Calculated properties

1. Cd4Al6O12Te (I-43m), Pb substituting for Al, 1 in 12: mBEEF (remark: doubtful: it includes the strain energy of another functional's geometry) substitution energy 7.6 eV